DFT results

## gaseous Os(OH)2⁺, doublet, cation of: dihydroxoosmium
ωB97X-D3(BJ) results
remark: a ground state's spin is unsure
vibrational zero-point energy: 0.741 eV
lowest harmonic vibrational wavenumber: 69 cm-1
highest harmonic vibrational frequency: 3766 cm-1